DFT results

DFT-LDA run on ordered CuSe0.5Te0.5 (space group No. 25), two-dimensional (2D) nanosheet, 2 layers (remark: doubtful) finished: vacuum work function = 5.42 eV
DFT (PBEsol) run on SnTiSe4, Sb replacing Sn in a sheet, 25% Sb finished: vacuum work function = 5.69 eV